First-principles data

DFT-r2SCAN run on monoclinic C3Mo2Zr2 (C2/m) finished: fully quasi-harmonic mean linear thermal expansivity at room temperature computed with r2SCAN = 5.3 ×10⁻⁶ K⁻¹, r²SCAN fraction of the positive part of CTE(300 K) compensated by modes with γ_i < 0 = 0.00 %
DFT-HSE06 run on cubic F6HfV (Fm-3m) finished: K_HSE06 = 80 GPa, modulus of rigidity from HSE06 = 35 GPa, elastic modulus E at the HSE06 level = 91 GPa
the study of adsorption in HSE06+D4 (starting from r²SCAN's structures) run on monoclinic Cu2S2SiTe2Zn (100) surface (C2) (remark: at this coverage) finished: E_ads(H) from HSE06+D4 = 0.97 eV
DFT-r2SCAN run on hexagonal BLaNi4 (10-11) surface (P6/mmm), non-spin-polarized finished: E_surf = 1.8 J m-2
DFT-r2SCAN run on tetragonal BBaRu (P4/nmm) (remark: the magnetic order is undecided) finished: magnetic moment per atom = 0.2 μB/atom
HSEsol run on tetragonal GaSb16Si6TaZn8 (I-4), non-spin-polarized finished: calculated band gap = 0.6 eV
G0W0 with spin-orbit coupling run on orthorhombic InScTe3 (Cmc2_1) finished: calculated band gap = 1.1 eV
DFT-r2SCAN run on tetragonal Ag16B8Ga6PoS32Zn (I-4) finished: density = 4.79 g/cc, decomposition energy (negative if stable) = 42 meV/atom, cohesive energy per atom = 3.72 eV atom⁻¹